Computed values

LDA run on Ni9Al3C (P4/mmm) finished: computed band gap = 0.0 eV
PBE run on ordered Sn₀.₅Ge₀.₅ (P6₃mc), uniaxial strain ε = -1.6% along [112̄0] finished: mean transverse strain = 0.368 %